Calculated properties

DFT (PBE) gives BaZnAsF (P4/nmm) (remark: doubtful: the gap is so narrow that the bands may be inverted) a CBM effective mass of 0.21 mₑ.
PBE+D3(BJ) gives ordered Hf0.5Zr0.5Cl4 (#2) (remark: doubtful) a CBM effective mass of 4.90 mₑ.
DFT (PBEsol) gives a two-dimensional crystal of PtSSe (remark: doubtful) a CBM effective mass of 0.42 mₑ.
DFT (r2SCAN) predicts that BaPbZr2O6 (#25) has a CBM effective mass of 0.68 mₑ.
optB88-vdW gives Ba2ScNbO6 (#123) (-3% equibiaxial strain in (001), other strain components zero) (remark: doubtful) a CBM effective mass of 0.43 mₑ.
DFT (PBEsol) predicts that YScGa2O6 (#164) has a CBM effective mass of 0.36 mₑ.
PBE+D3(BJ) gives Be2SbI (P3m1) (remark: doubtful: the gap is so narrow that the bands may be inverted) a CBM effective mass of 0.27 mₑ.
DFT (PBE) gives Sr4SiIBr3 (P-43m) (remark: doubtful: the gap is so narrow that the bands may be inverted) a CBM effective mass of 0.13 mₑ.
DFT (PBEsol) predicts that anatase TiO2 (I41/amd) (+1.5% biaxial strain in the (100) plane) has a CBM effective mass of 0.59 mₑ. Experimentally, unstrained TiO2 (anatase, I41/amd) has an electron mass of 1 m_e (smallest effective mass, slightly oxygen-deficient).
DFT (PBEsol) gives NaAuBr2 (#166) (external pressure of 2 GPa) a CBM effective mass of 0.23 mₑ.
DFT (LDA) gives 2H-YCuO2 (#194) (external pressure of 3 GPa) a CBM effective mass of 0.71 mₑ.
DFT (PBE) predicts that Al3As2Sb (#119) (remark: doubtful) has a CBM effective mass of 0.14 mₑ.
mBJ gives RbBiO2 (#166) a CBM effective mass of 0.43 mₑ.
r²SCAN+D3(BJ) gives InGa3Se3S (#156) a CBM effective mass of 0.18 mₑ.
DFT (r2SCAN) gives CdZn3S2Te2 (#115) (ε_biax = +1.6% in the (001) plane) a CBM effective mass of 0.12 mₑ.
DFT (PBEsol) gives ordered CdS0.6Se0.4 (#119) a CBM effective mass of 0.08 mₑ.
DFT (PBEsol) predicts that 8H-silicon carbide (ε_biax = -1.5% in the (10-10) plane) has a CBM effective mass of 0.37 mₑ. In experiments on unstrained SiC (α, P63mc), the electron mass is 0.62 m_e (weighted average over directions).
DFT (PBEsol) predicts that PbSrTi2O6 (#99) (+1.5% strain applied along the [110] axis) has a CBM effective mass of 0.63 mₑ.
DFT (r2SCAN) predicts that TaNbO5 (#6) (ε_biax = +1.6% in the (001) plane) (remark: doubtful) has a CBM effective mass of 0.49 mₑ.
WC gives K2PdC2 (#164) (ε_biax = -2.25% in the (10-10) plane) (remark: doubtful) a CBM effective mass of 0.34 mₑ.
DFT (r2SCAN) gives RbPb2O6I (#225) a CBM effective mass of 0.42 mₑ.
DFT (PBEsol) predicts that ordered Ga0.8Al0.2P (#8) (ε_biax = +2% in the (001) plane) (remark: doubtful) has a CBM effective mass of 0.25 mₑ.
optB88-vdW gives HgZnSn2O6 (R3) (+1.2% biaxial strain in the (0001) plane) a CBM effective mass of 0.11 mₑ.
DFT (PBE) gives HfSn3O8 (#47) (external pressure of 4.5 GPa) a CBM effective mass of 0.20 mₑ.
DFT (PBEsol) predicts that La2ScAlO6 (C2/m) (on the lattice of La2LuAlO6) has a CBM effective mass of 1.01 mₑ.
PBE+D3(BJ) predicts that Ga3PAs2 (#8) (+1.2% strain applied along the [001] axis) has a CBM effective mass of 0.05 mₑ.
DFT (PBE) predicts that TiSiC2 (#156) has a CBM effective mass of 0.95 mₑ.
DFT (r2SCAN) predicts that InGa2AlO6 (#146) has a CBM effective mass of 0.27 mₑ.
WC predicts that ordered In0.5Sc0.5N (#156) has a CBM effective mass of 0.20 mₑ.
SCAN predicts that Y2ScAlO6 (#123) (keeping the La2ScAlO6 lattice) has a CBM effective mass of 0.54 mₑ.
DFT (PBEsol) predicts that Sc2InGaO6 (#164) has a CBM effective mass of 0.28 mₑ.
DFT (PBEsol) gives Mg2Zn5O7 (#8) (ε_biax = -1.2% in the (001) plane) a CBM effective mass of 0.21 mₑ.